Calculated properties

| crystal | space group | theory | remark | CrNi3S4–CrCo3S4 mixing energy (P-43m endmembers as reference) [meV/atom] |
|---|---|---|---|---|
| Cr2Co5NiS8 | I-4m2 | OFR2 | doubtful: it includes the strain energy of another functional's geometry | 2.582 |